First-principles data

According to r2SCAN ΔSCF on r2SCAN+rVV10 geometries, a surface Zr atom (bonded to 4 O and 2 F, and to Cl of the adsorbate; 0.9 Å below the adsorbate-free surface's top heavy atom) beside reacted SiMe3Cl (split into C3H9Si (on O) and Cl (on Zr)) on fluorinated monoclinic ZrO2(001) with 7.5 × 10¹⁴ bridging F atoms/cm² (adsorbed at an areal density of 0.93/nm²) (remark: its lab check passed, but had no case like this; other products may be lower; less sure for a transition metal in a compound) has a Zr 3d5/2 relative binding energy (substrate line set to zero) of 0.45 eV, an initial-state contribution to the substrate-referenced zirconium 3d5/2 binding-energy shift of 0.33 eV and a final-state relaxation term in BE(Zr 3d5/2) − BE(substrate Zr 3d5/2) of 0.12 eV.